Calculated properties

wurtzite ZnO, As_Zn, charge +2, spin 1/2, about C3v symmetry, nucleus: Zn with 4 O at 1.96 to 1.99 Å, 5.63 Å from the atom with the most spin, mean of 3 alike
functional: hybrid DFT (HSE06)
remark: this charge is never the stable one; the isotropic part lacks core polarization
principal ⁶⁷Zn hyperfine value (smallest in size): 0.67 MHz
principal ⁶⁷Zn hyperfine value (middle in size): 0.68 MHz
principal ⁶⁷Zn hyperfine value (largest in size): 0.86 MHz